{"compound": "Ta1 W1", "space_group": "Cmmm, no. 65", "method": "DFT (PBE)", "electronic density of states near the Fermi level (within about 0.2 eV) [states/eV per atom]": 0.756, "average electron speed at the Fermi level [10⁵ m/s]": 6.341}
{"compound": "Ge1 Ni4 Si1", "space_group": "Pmn2₁, no. 31", "system": "(010) surface, 5.0 Å film", "method": "BLYP", "electronic density of states near the Fermi level (within about 0.2 eV) [states/eV per atom]": 0.752}
{"compound": "In1 Sn1", "space_group": "C2/m, no. 12", "system": "(010) surface, 8.4 Å film", "method": "DFT (PBEsol)", "electronic density of states near the Fermi level (within about 0.2 eV) [states/eV per atom]": 0.585}
{"compound": "TiNbO4", "space_group": "Imm2", "method": "DFT (PBEsol)", "electronic density of states near the Fermi level (within about 0.2 eV) [states/eV per atom]": 0.599}
{"compound": "hcp magnesium metal", "system": "(0001) surface, 10.3 Å film", "method": "DFT (PBEsol)", "remark": "doubtful: the k-mesh, or the interpolation on it, may be too coarse", "electronic density of states near the Fermi level (within about 0.2 eV) [states/eV per atom]": 0.446}
{"compound": "Co1 H6 Sr2", "space_group": "Fm-3m, no. 225", "system": "(111) surface, 8.6 Å film", "method": "DFT-LDA", "electronic density of states near the Fermi level (within about 0.2 eV) [states/eV per atom]": 0.247}
{"compound": "CuPt-type PtAg", "system": "(10-10) surface, 4.9 Å film", "method": "DFT (PBE)", "remark": "doubtful", "electronic density of states near the Fermi level (within about 0.2 eV) [states/eV per atom]": 0.709}
{"compound": "RhAsI", "space_group": "P3m1", "system": "sheet, 2 layers", "method": "DFT (r2SCAN)", "electronic density of states near the Fermi level (within about 0.2 eV) [states/eV per atom]": 0.554}